r²SCAN predicts that intermetallic SrAu<sub>2</sub>Sn<sub>2</sub> in C2/m has an EFG tensor eigenvalue V<sub>zz</sub> for Au of 7.75 ×10²¹ V/m² and an EFG asymmetry parameter η at the Au site of 0.99.
r²SCAN gives Sc<sub>3</sub>PtAl<sub>3</sub>Ge<sub>2</sub> (scandium platinum aluminum germanide) in P-62m an EFG tensor eigenvalue V<sub>zz</sub> for Pt of -3.24 ×10²¹ V/m² and an EFG asymmetry parameter η at the Pt site of 0.00.
r²SCAN gives intermetallic Mg<sub>3</sub>Au<sub>2</sub>Zn<sub>4</sub> in C2/m an EFG tensor eigenvalue V<sub>zz</sub> for Au of 13.7 ×10²¹ V/m², an EFG asymmetry parameter η at the Au site of 0.12, an absolute value of eQV_zz/h at the gold nucleus of 181 MHz and a maximum gold nuclear quadrupole resonance (NQR) frequency of 90.6 MHz.
r²SCAN predicts that intermetallic LaIr<sub>2</sub>Ga<sub>2</sub> in P4/nmm has an EFG tensor eigenvalue V<sub>zz</sub> for La of 0.19 ×10²¹ V/m², an absolute value of eQV_zz/h at the lanthanum nucleus of 0.937 MHz and a maximum lanthanum nuclear quadrupole resonance (NQR) frequency of 0.201 MHz.
r²SCAN predicts that intermetallic NbMnPt<sub>2</sub> in P4/mmm has an EFG tensor eigenvalue V<sub>zz</sub> for Nb of 0.43 ×10²¹ V/m², an absolute value of eQV_zz/h at the niobium nucleus of 3.34 MHz and a maximum niobium nuclear quadrupole resonance (NQR) frequency of 0.556 MHz.
r²SCAN predicts that TaIrPd in Cmcm has an EFG tensor eigenvalue V<sub>zz</sub> for Ir of -12.8 ×10²¹ V/m² and an EFG asymmetry parameter η at the Ir site of 0.98.
r²SCAN predicts that PtAu2Zn4 in Cmmm has an EFG tensor eigenvalue V<sub>zz</sub> for Pt of -7.37 ×10²¹ V/m², an EFG asymmetry parameter η at the Pt site of 0.65, an EFG tensor eigenvalue V<sub>zz</sub> for Au of 12.1 ×10²¹ V/m², an EFG asymmetry parameter η at the Au site of 0.35, an absolute value of eQV_zz/h at the gold nucleus of 160 MHz and a maximum gold nuclear quadrupole resonance (NQR) frequency of 81.4 MHz.
r²SCAN gives TmPt3 in Pm-3m an EFG tensor eigenvalue V<sub>zz</sub> for Pt of -9.06 ×10²¹ V/m² and an EFG asymmetry parameter η at the Pt site of 0.00.
r²SCAN+rVV10 gives RbCeHgSe3 in Cmcm an EFG tensor eigenvalue V<sub>zz</sub> for Hg of -19.3 ×10²¹ V/m² and an EFG asymmetry parameter η at the Hg site of 0.26.
r²SCAN gives intermetallic Ti<sub>2</sub>IrGa in Cmmm an EFG tensor eigenvalue V<sub>zz</sub> for Ir of 8.59 ×10²¹ V/m² and an EFG asymmetry parameter η at the Ir site of 0.93.
r²SCAN gives intermetallic Mg<sub>4</sub>Pd<sub>2</sub>PtAg in R-3m an EFG tensor eigenvalue V<sub>zz</sub> for Pt of -1.27 ×10²¹ V/m² and an EFG asymmetry parameter η at the Pt site of 0.00.
r²SCAN gives intermetallic Mg<sub>5</sub>Rh<sub>4</sub>Ir in P4/mmm an EFG tensor eigenvalue V<sub>zz</sub> for Ir of 0.76 ×10²¹ V/m², an EFG asymmetry parameter η at the Ir site of 0.00, an absolute value of eQV_zz/h at the iridium nucleus of 15.1 MHz and a maximum iridium nuclear quadrupole resonance (NQR) frequency of 7.54 MHz.